| formula | symmetry | case | method | remark | result |
|---|---|---|---|---|---|
| Ru | #194 | Br diffusing interstitially, fastest diffusion direction, in the (001) plane, p(HBr) = p(H₂) = 1 bar, assuming a dilute solution and no compound formation | r2SCAN+rVV10 + harmonic transition-state theory on rescaled r2SCAN geometries and vibrations | not checked against measurements; the small cell strains the interstitial, raising its energy; the small cell strains the saddle, raising its energy | log10 of the permeability in atoms/(m s) (100 °C) -127.6; log10 of the permeability in atoms/(m s) (400 °C) -63.3; log10 of the permeability in atoms/(m s) (800 °C) -33.4 |
| RuSi | #221 | B diffusing interstitially, in 1 bar B₂H₆ + 1 bar H₂, dilute limit assumed, compound phases excluded | r2SCAN + harmonic transition-state theory | not checked against measurements | log10 of the permeability in atoms/(m s) (100 °C) -30.6; log10 of the permeability in atoms/(m s) (400 °C) -4.5; log10 of the permeability in atoms/(m s) (800 °C) 7.7 |
| Ni | #225 | N diffusing interstitially, FM, p_NH₃ = p_H₂ = 1 bar, dilute approx., compound phases excluded | RPBE + harmonic transition-state theory | this method missed its lab check on diffusivities | log10 of the permeability in atoms/(m s) (100 °C) -15.0; log10 of the permeability in atoms/(m s) (400 °C) 2.4; log10 of the permeability in atoms/(m s) (800 °C) 10.6 |
| AlNi | #221 | N diffusing interstitially, at 1 bar N₂, assuming a dilute solution and no compound formation | RPBE + harmonic transition-state theory on rescaled r2SCAN geometries and vibrations | not checked against measurements | log10 of the permeability in atoms/(m s) (100 °C) -11.6; log10 of the permeability in atoms/(m s) (400 °C) 1.6; log10 of the permeability in atoms/(m s) (800 °C) 7.8 |
| NiSi | #62 | S diffusing interstitially, S on the Ni site with that atom kicked out in the ground state, along the fastest diffusion direction, [010], H₂S and H₂ at 1 bar each, assuming a dilute solution and no compound formation | r2SCAN+rVV10 + harmonic transition-state theory on rescaled r2SCAN geometries and vibrations | not checked against measurements; the small cell strains the saddle, raising its energy; the barrier within one plane is at rougher settings; one saddle of the network is mostly a move of host atoms, with an assumed prefactor; an unconverged hop may be higher; a lower path may have been missed | log10 of the permeability in atoms/(m s) (100 °C) -48.8; log10 of the permeability in atoms/(m s) (400 °C) -18.5; log10 of the permeability in atoms/(m s) (800 °C) -4.3 |
| Rh | #225 | S diffusing interstitially, in 1 bar H₂S + 1 bar H₂, dilute limit assumed, compound phases excluded | RPBE + harmonic transition-state theory on rescaled r2SCAN geometries and vibrations | not checked against measurements; the small cell strains the saddle, raising its energy | log10 of the permeability in atoms/(m s) (100 °C) -32.0; log10 of the permeability in atoms/(m s) (400 °C) -9.0; log10 of the permeability in atoms/(m s) (800 °C) 1.8 |
| Ni₃Si | #221 | H diffusing interstitially, without tunneling correction, p(H₂) = 1 bar, dilute limit assumed, compound formation ignored | PBEsol + harmonic transition-state theory on rescaled r2SCAN geometries and vibrations | not checked against measurements | log10 of the permeability in atoms/(m s) (800 °C) 14.8 |
| TiSi₂ | #70 | F diffusing interstitially, along the fastest axis [100], indexed with a shortest and c longest, F₂ gas at 1 bar, dilute limit assumed, formation of compound phases excluded | r2SCAN+rVV10 + harmonic transition-state theory on rescaled r2SCAN geometries and vibrations | not checked against measurements | log10 of the permeability in atoms/(m s) (400 °C) 16.9; log10 of the permeability in atoms/(m s) (800 °C) 17.3 |
| Al₂Cu | #140 | F diffusing interstitially, along the [001] axis of most rapid transport, exposed to HF and H₂ at 1 bar each, treated as a dilute solid solution with no compound precipitation | r2SCAN+rVV10 + harmonic transition-state theory on rescaled r2SCAN geometries and vibrations | not checked against measurements; beyond the dilute limit, so only a formal value | log10 of the permeability in atoms/(m s) (100 °C) 20.3; log10 of the permeability in atoms/(m s) (400 °C) 19.2 |
| Ru2Al3 | I4/mmm | N migration by the interstitial mechanism, in the fastest direction, within the (001) plane, under 1 bar each of NH3 and H2, as if the solution stayed dilute and no compound formed | r2SCAN+rVV10 + harmonic transition-state theory on rescaled r2SCAN geometries and vibrations | not checked against measurements; reaching this path from the most stable site may cost more | log10 of the permeability in atoms/(m s) (100 °C) -8.2; log10 of the permeability in atoms/(m s) (400 °C) 5.9; log10 of the permeability in atoms/(m s) (800 °C) 12.6 |
| Pd | #225 | S diffusing interstitially, at 1 bar S₂, assuming a dilute solution and no compound formation | r2SCAN + harmonic transition-state theory | not checked against measurements; run without spin, though r2SCAN would give the crystal moments; beyond the dilute limit, so only a formal value | log10 of the permeability in atoms/(m s) (100 °C) 8.6; log10 of the permeability in atoms/(m s) (400 °C) 12.5 |
| RuAl | Pm-3m | N migration by the interstitial mechanism, under 1 bar each of NH3 and H2, as if the solution stayed dilute and no compound formed | RPBE + harmonic transition-state theory on rescaled r2SCAN geometries and vibrations | not checked against measurements | log10 of the permeability in atoms/(m s) (100 °C) -19.6; log10 of the permeability in atoms/(m s) (400 °C) -0.2; log10 of the permeability in atoms/(m s) (800 °C) 9.0 |
| V | #229 | O diffusing interstitially, in 1 bar H₂O + 1 bar H₂, dilute limit assumed, compound phases excluded | RPBE + harmonic transition-state theory on rescaled r2SCAN geometries and vibrations | the same calculation in r2SCAN missed its lab check on diffusivities; run without spin, though r2SCAN would give the crystal moments; beyond the dilute limit, so only a formal value | log10 of the permeability in atoms/(m s) (100 °C) 27.4; log10 of the permeability in atoms/(m s) (400 °C) 24.3; log10 of the permeability in atoms/(m s) (800 °C) 23.0 |
| Al₃Ti | #139 | B diffusing interstitially, fastest diffusion direction, in the (001) plane, p(B₂H₆) = p(H₂) = 1 bar, assuming a dilute solution and no compound formation | r2SCAN + harmonic transition-state theory | not checked against measurements; beyond the dilute limit, so only a formal value | log10 of the permeability in atoms/(m s) (400 °C) 10.5; log10 of the permeability in atoms/(m s) (800 °C) 17.0 |
| Mo₃Si | #223 | F diffusing interstitially, in 1 bar HF + 1 bar H₂, dilute limit assumed, compound phases excluded | r2SCAN+rVV10 + harmonic transition-state theory on rescaled r2SCAN geometries and vibrations | not checked against measurements | log10 of the permeability in atoms/(m s) (100 °C) -50.8; log10 of the permeability in atoms/(m s) (400 °C) -20.3; log10 of the permeability in atoms/(m s) (800 °C) -6.0 |
| Ir | Fm-3m | P migration by the interstitial mechanism, under 1 bar of P2, as if the solution stayed dilute and no compound formed | PBEsol + harmonic transition-state theory on rescaled r2SCAN geometries and vibrations | not checked against measurements; the small cell strains the interstitial, raising its energy; the small cell strains the saddle, raising its energy | log10 of the permeability in atoms/(m s) (100 °C) -46.0; log10 of the permeability in atoms/(m s) (400 °C) -17.7; log10 of the permeability in atoms/(m s) (800 °C) -4.5 |
| Al3Sc | Pm-3m | Cl migration by the interstitial mechanism, under 1 bar each of HCl and H2, as if the solution stayed dilute and no compound formed | RPBE + harmonic transition-state theory on rescaled r2SCAN geometries and vibrations | not checked against measurements | log10 of the permeability in atoms/(m s) (100 °C) -47.3; log10 of the permeability in atoms/(m s) (400 °C) -18.4; log10 of the permeability in atoms/(m s) (800 °C) -4.9 |
| Ni3Al | Pm-3m | C migration by the interstitial mechanism, under 1 bar each of CH4 and H2, as if the solution stayed dilute and no compound formed | r2SCAN + harmonic transition-state theory | not checked against measurements; run without spin, though r2SCAN would give the crystal moments | log10 of the permeability in atoms/(m s) (100 °C) -18.1 |
| Mo | #229 | Br diffusing interstitially, in 1 bar HBr + 1 bar H₂, dilute limit assumed, compound phases excluded | RPBE + harmonic transition-state theory on rescaled r2SCAN geometries and vibrations | not checked against measurements; the small cell strains the interstitial, raising its energy; the small cell strains the saddle, raising its energy; rough, as the barrier is comparable to kT | log10 of the permeability in atoms/(m s) (100 °C) -105.9; log10 of the permeability in atoms/(m s) (400 °C) -51.4; log10 of the permeability in atoms/(m s) (800 °C) -26.1 |
| AlMo₃ | #223 | Cl diffusing interstitially, in 1 bar HCl + 1 bar H₂, dilute limit assumed, compound phases excluded | RPBE + harmonic transition-state theory on rescaled r2SCAN geometries and vibrations | not checked against measurements | log10 of the permeability in atoms/(m s) (100 °C) -86.5; log10 of the permeability in atoms/(m s) (400 °C) -40.3; log10 of the permeability in atoms/(m s) (800 °C) -18.9 |
| Co | P63/mmc | N migration by the interstitial mechanism, ferromagnetic, in the fastest direction, within the (001) plane, under 1 bar each of NH3 and H2, as if the solution stayed dilute and no compound formed | r2SCAN + harmonic transition-state theory on rescaled RPBE geometries and vibrations | the same calculation in RPBE missed its lab check on diffusivities; this functional tends to overestimate metals' moments | log10 of the permeability in atoms/(m s) (100 °C) -13.4; log10 of the permeability in atoms/(m s) (400 °C) 3.3; log10 of the permeability in atoms/(m s) (800 °C) 11.2 |
| TiAl | P4/mmm | P migration by the interstitial mechanism, in the fastest direction, along [001], under 1 bar of P2, as if the solution stayed dilute and no compound formed | RPBE + harmonic transition-state theory on rescaled r2SCAN geometries and vibrations | not checked against measurements; run without spin, though r2SCAN would give the crystal moments | log10 of the permeability in atoms/(m s) (100 °C) -6.1; log10 of the permeability in atoms/(m s) (400 °C) 4.7; log10 of the permeability in atoms/(m s) (800 °C) 9.8 |
| Ta | Im-3m | O migration by the interstitial mechanism, under 1 bar of O2, as if the solution stayed dilute and no compound formed | r2SCAN+rVV10 + harmonic transition-state theory on rescaled r2SCAN geometries and vibrations | the same calculation in r2SCAN missed its lab check on diffusivities; beyond the dilute limit, so only a formal value | log10 of the permeability in atoms/(m s) (100 °C) 60.9; log10 of the permeability in atoms/(m s) (400 °C) 41.7; log10 of the permeability in atoms/(m s) (800 °C) 32.8 |
| Ti2AlN | P63/mmc | H migration by the interstitial mechanism, no tunneling, in the fastest direction, within the (001) plane, under 1 bar of H2, as if the solution stayed dilute and no compound formed | RPBE + harmonic transition-state theory on rescaled r2SCAN geometries and vibrations | not checked against measurements | log10 of the permeability in atoms/(m s) (100 °C) 10.3; log10 of the permeability in atoms/(m s) (400 °C) 14.2; log10 of the permeability in atoms/(m s) (800 °C) 16.0 |
| W | Im-3m | B migration by the interstitial mechanism, under 1 bar each of B2H6 and H2, as if the solution stayed dilute and no compound formed | PBEsol + harmonic transition-state theory on rescaled r2SCAN geometries and vibrations | the same calculation in r2SCAN missed its lab check on diffusivities | log10 of the permeability in atoms/(m s) (100 °C) -22.2; log10 of the permeability in atoms/(m s) (400 °C) 0.0; log10 of the permeability in atoms/(m s) (800 °C) 10.4 |
| Ti | #194 | F diffusing interstitially, approximately isotropic, value for the fastest direction, F₂ gas at 1 bar, hypothetical dilute solid solution with no compound phases | RPBE + harmonic transition-state theory on rescaled r2SCAN geometries and vibrations | not checked against measurements; beyond the dilute limit, so only a formal value | log10 of the permeability in atoms/(m s) (100 °C) 42.9; log10 of the permeability in atoms/(m s) (400 °C) 31.9; log10 of the permeability in atoms/(m s) (800 °C) 27.0 |
| OsAl | Pm-3m | F migration by the interstitial mechanism, under 1 bar each of HF and H2, as if the solution stayed dilute and no compound formed | RPBE + harmonic transition-state theory on rescaled r2SCAN geometries and vibrations | not checked against measurements | log10 of the permeability in atoms/(m s) (100 °C) -44.9; log10 of the permeability in atoms/(m s) (400 °C) -16.9; log10 of the permeability in atoms/(m s) (800 °C) -3.8 |
| Hf | #194 | N diffusing interstitially, approximately isotropic, value for the fastest direction, N₂ gas at 1 bar, hypothetical dilute solid solution with no compound phases | RPBE + harmonic transition-state theory on rescaled r2SCAN geometries and vibrations | the same calculation in r2SCAN missed its lab check on diffusivities; beyond the dilute limit, so only a formal value | log10 of the permeability in atoms/(m s) (100 °C) 30.7; log10 of the permeability in atoms/(m s) (400 °C) 25.1; log10 of the permeability in atoms/(m s) (800 °C) 22.6 |
| TaN | P-62m | Cl migration by the interstitial mechanism, at rest Cl takes a site of N and pushes that atom out, in the fastest direction, nearly isotropic, under 1 bar of Cl2, as if the solution stayed dilute and no compound formed | PBEsol + harmonic transition-state theory on rescaled r2SCAN geometries and vibrations | not checked against measurements; the small cell strains the interstitial, raising its energy; the small cell strains the saddle, raising its energy; one saddle of the network is mostly a move of host atoms, with an assumed prefactor; a lower path may have been missed | log10 of the permeability in atoms/(m s) (100 °C) -121.1; log10 of the permeability in atoms/(m s) (400 °C) -59.2; log10 of the permeability in atoms/(m s) (800 °C) -30.5 |
| Cu | #225 | I diffusing interstitially, at rest I takes a site of Cu and pushes that atom out, under 1 bar each of HI and H2, as if the solution stayed dilute and no compound formed | r2SCAN+rVV10 + harmonic transition-state theory on rescaled r2SCAN geometries and vibrations | not checked against measurements; the small cell strains the interstitial, raising its energy; the small cell strains the saddle, raising its energy | log10 of the permeability in atoms/(m s) (100 °C) -83.5; log10 of the permeability in atoms/(m s) (400 °C) -38.5; log10 of the permeability in atoms/(m s) (800 °C) -17.5 |
| Nb | #229 | O diffusing interstitially, in 1 bar H₂O + 1 bar H₂, dilute limit assumed, compound phases excluded | RPBE + harmonic transition-state theory on rescaled r2SCAN geometries and vibrations | the same calculation in r2SCAN missed its lab check on diffusivities; beyond the dilute limit, so only a formal value | log10 of the permeability in atoms/(m s) (100 °C) 23.8; log10 of the permeability in atoms/(m s) (400 °C) 22.3; log10 of the permeability in atoms/(m s) (800 °C) 21.7 |
| Al₂Au | #225 | Cl diffusing interstitially, at 1 bar Cl₂, assuming a dilute solution and no compound formation | r2SCAN+rVV10 + harmonic transition-state theory on rescaled r2SCAN geometries and vibrations | not checked against measurements; the barrier differs much at the rougher settings that chose the path; reaching this path from the most stable site may cost more | log10 of the permeability in atoms/(m s) (100 °C) -15.3; log10 of the permeability in atoms/(m s) (400 °C) -0.5; log10 of the permeability in atoms/(m s) (800 °C) 6.5 |